Computed values

## Ge diffusion along the coincidence interface of Cu(111) with Ti-terminated TiN(111), matched at 4:3 surface cells, rotated by 30°, TiN strained by -2.4% and -2.4%
r²SCAN results
remark: this method missed its lab check; an idealized interface; may depend on the cell's width
minimum activation energy over directions, referenced to bulk diffusion: -0.32 eV
effective boundary activation energy with segregation, Qgb + E_seg, minus the bulk activation energy (lowest-Q direction): -0.89 eV

## migration of Cl along a Σ3 [1-10](112) symmetric tilt grain boundary in fcc-Rh
r²SCAN results
remark: this method missed its lab check; may depend on the cell's width
minimum activation energy over directions, referenced to bulk diffusion: -1.32 eV
effective boundary activation energy with segregation, Qgb + E_seg, minus the bulk activation energy (lowest-Q direction): -2.45 eV

## in-plane Ru diffusion at the Rh(111)/TiN(111) coincidence interface (Ti-terminated TiN), matched at 16:13 surface cells, rotated by 13.9°, TiN strained by -0.4% and -0.4%
RPBE results
remark: the same calculation in r2SCAN missed its lab check; an idealized interface; metastable, as the host can rebuild around the defect; not relaxed in its magnetic state
minimum activation energy over directions, referenced to bulk diffusion: -0.39 eV
effective boundary activation energy with segregation, Qgb + E_seg, minus the bulk activation energy (lowest-Q direction): -0.32 eV

## grain boundary diffusion of Ru along the Σ7 (321)[-111] symmetric tilt boundary in fcc Ir
r²SCAN results
remark: this method missed its lab check; not relaxed in its magnetic state
minimum activation energy over directions, referenced to bulk diffusion: -1.49 eV
effective boundary activation energy with segregation, Qgb + E_seg, minus the bulk activation energy (lowest-Q direction): -1.51 eV

## O diffusion along the Σ9 (114)[1-10] symmetric tilt grain boundary in bcc Mo
GGA-PBEsol results
remark: the same calculation in r2SCAN missed its lab check; the path in the bulk is nearly flat, and its top is unsure
minimum activation energy over directions, referenced to bulk diffusion: 0.78 eV

## Bi migration along the Σ5 (210)[001] symmetric tilt grain boundary in fcc Cu
GGA-PBEsol results
remark: the same calculation in r2SCAN missed its lab check; may depend on the cell's width
minimum activation energy over directions, referenced to bulk diffusion: 0.22 eV
effective boundary activation energy with segregation, Qgb + E_seg, minus the bulk activation energy (lowest-Q direction): -1.64 eV

## Si self-diffusion along the Σ3 (111)[1-10] symmetric tilt grain boundary in diamond-cubic Si, charge 0
HSE results
remark: not checked against measurements; a filled level lies in the conduction band, so the defect's own charge may not be the cell's; not relaxed in its magnetic state
minimum activation energy over directions, referenced to bulk diffusion: -0.24 eV